Al(CH3CH(CH2)CH3)2Cl adsorbed on Al/Cu-terminated θ-CuAl2(101)
functional: optB88-vdW//rev-vdW-DF2
remark: the same calculation in rev-vdW-DF2 missed its lab check on binding energies
harmonic Gibbs free energy of adsorption at 10 Pa and 200 °C: -0.25 eV
harmonic Gibbs free energy of adsorption at 10 Pa and 300 °C: 0.03 eV
harmonic Gibbs free energy of adsorption at 10 Pa and 400 °C: 0.32 eV